1. amorphous oxide with a metal composition of In:Ga:Zn = 1:4:1, Zn atom (neighbours O at 1.91, 1.96, 2.02 and 2.08 Å; nearest metal Ga at 2.80 Å), defect-free, quenched sample 7: LAK ΔSCF on r²SCAN geometries (remark: not checked against measurements; a learned potential made the glass) Zn 2p XPS binding energy shift vs. the mean over Zn atoms in the defect-free film 0.32 eV
2. 2H-aluminium nitride, complex of Al-site Y and Al-site Zn (YAl–ZnAl), charge +1, spin 1, about C1 symmetry, nucleus: Al with 4 N at 1.85 to 1.88 Å, 1.87 Å from the atom with the most spin: HSE06 hybrid DFT (remark: the isotropic part lacks core polarization) smallest-magnitude principal component of A(²⁷Al) -11.8 MHz, intermediate-magnitude principal component of A(²⁷Al) -12.8 MHz, aluminum-27 A-tensor principal value with the largest magnitude -13.3 MHz
3. distorted cubic TaN(100) without adsorbates, N atom (bonded to 2 C and Si) of intact adsorbed SiH3(NiPr2), coverage 0.65 per nm²: r²SCAN ΔSCF on r²SCAN+rVV10 geometries (remark: not checked against measurements; the thin slab distorts; the surface is metastable, as it has a lower form; the slab is probably too thin, so it may be 0.4 eV off; at best metastable, as a reacted form is lower; the hole is probably overscreened in this small cell) ΔBE(N 1s) vs. N bonded to 2 C and Si in SiH₃(NiPr₂)(g) (adsorbate-free surface work function added) -1.26 eV, final-state (screening) part of the N 1s shift (relative to N bonded to 2 C and Si in gaseous SiH3(NiPr2), after adding the adsorbate-free surface's work function) -2.24 eV
4. reaction MoF₂* + H* → MoF* + HF* on Si-terminated Mo₅Si₃(110): r²SCAN+rVV10//rev-vdW-DF2 (remark: the same calculation in rev-vdW-DF2 missed its lab check; the saddle is only one stage's, and another may be higher; DFT didn't follow the whole path) activation barrier with respect to the separately adsorbed reactants 1.33 eV
5. one Cl atom replacing one O atom in amorphous In-Ga oxide (In:Ga atomic ratio 1:5), at an O site originally bonded to Ga at 1.87 Å, Ga at 1.89 Å, In at 2.13 Å: HSE06 (relaxed in HSE06) (remark: a learned potential made the glass; not checked against measurements; one site in one model; includes a lasting rearrangement of the glass) Fermi level, counted upwards from the conduction band minimum, at which the ion takes two electrons and parts into a neutral O vacancy and a distant ion (charge +1) 0.30 eV
6. TiSi₂(001) (Strukturbericht C54, clean surface), surface Ti atom (bonded to 6 Si, and to C of the adsorbate; 0.1 Å above the adsorbate-free surface's top heavy atom) beside reacted Mo(CO)6 (split into C6MoO5 (on Si and Ti) and O (on Si and Ti)), coverage 0.64 per nm²: r²SCAN ΔSCF on r²SCAN+rVV10 geometries (remark: its lab check passed, but had no case like this; the thin slab distorts; the surface is metastable, as it has a lower form; its calibration, in a metal, may not carry over; other products may be lower) Ti 2p3/2 BE (vs. EF, one-point calibration to experiment) 454.06 eV
7. beta-trisilicon tetranitride, complex of Si-site B and a Si-on-N antisite defect (BSi–SiN), on the N site with 3 Si neighbours at a mean 1.73 Å, net spin 1 μB at charge -1 and 0 μB at charge -2, in a metastable form at charge -2: r2SCAN meta-GGA (remark: one charge is never the lowest (negative U); the same atoms are lower as another defect; such values missed their lab check) full width at half maximum of the emission band at 0 K for hole capture at charge -2 0.57 eV
8. a-SiOₓ (x = 1.75, Si₄₀O₇₀ model), reaction Si-Si + HBr → Si-Br + H-Si of one molecule with one Si-Si bond, at one 2.3 Å bond picked for a low product, with the attacked Si bonded to 3 O and 1 Si, and the leaving Si to 3 O and 1 Si at angles of 110°, 110° and 111° to the bond, in the product: r²SCAN+rVV10 (remark: the glass is a bond-switching model) internuclear distance r(Si–Si), attacked atom to leaving atom 3.43 Å, separation between the Si under attack and the incoming molecule's Br 2.16 Å, internuclear distance r from the transferred H to the Br of the attacking molecule 4.44 Å, interatomic distance between the departing Si and the migrating H 1.43 Å
9. reaction Ru(PhEt)(chd)* → Ru(cyclo[CH2CHCHCHCHCH])(PhEt)* + H* on Ru(10-15) precovered with 11.8 H per nm², 1.69 nm² cell, PhEt: ethylbenzene, chd: 1,3-cyclohexadiene: optB88-vdW//rev-vdW-DF2 (remark: the same calculation in rev-vdW-DF2 missed its lab check on clean surfaces' barriers; the barrier may be too low, as DFT didn't follow the whole path) ΔETS relative to the clean surface (gas-phase reference for both) 2.03 eV
10. the reaction AlCl3* → AlCl2* + Cl* on Al/Ni-terminated NiAl(110) precovered with 3.2 PF3 per nm², 0.94 nm² cell: rev-vdW-DF2 (remark: this method missed its lab check on clean surfaces' barriers) activation energy from the adsorbed reactant 0.29 eV, energy of the activated complex relative to the reactant in the gas phase -1.04 eV, ΔETS relative to the clean surface (gas-phase reference for both) 0.30 eV
11. gaseous BFCl, name: chlorofluoroboron: binary-encounter-Bethe (BEB) theory on G0W0 levels//ωB97X-D3(BJ) (remark: not checked against measurements) total electron-impact ionization cross section at 10 eV 0.0227 Å², total electron-impact ionization cross section at 12 eV 0.164 Å², total electron-impact ionization cross section at 15 eV 0.626 Å², total electron-impact ionization cross section at 20 eV 1.79 Å², total electron-impact ionization cross section at 30 eV 3.73 Å², total electron-impact ionization cross section at 50 eV 5.47 Å²
12. vitreous Si₄O₅N₂, one Cl2 molecule, at one cell's bottleneck, in a ring of 7 Si, 3 N and 4 O atoms, centred 2.13 Å from the nearest atom of the undisturbed glass, closest contact Cl to O 2.57 Å: transition-state theory on r²SCAN+rVV10 (remark: not checked against measurements; a learned potential made the glass; for the intact gas, which may also react with the glass; uncertain by an order of magnitude or more; a real film may be far more permeable) log10 of that cell's dilute-gas permeability in mol/(m s Pa) at 25 °C -89.6, log10 of that cell's dilute-gas permeability in mol/(m s Pa) at 200 °C -62.7, log10 of that cell's dilute-gas permeability in mol/(m s Pa) at 400 °C -49.0, log10 of that cell's dilute-gas permeability in mol/(m s Pa) at 900 °C -35.0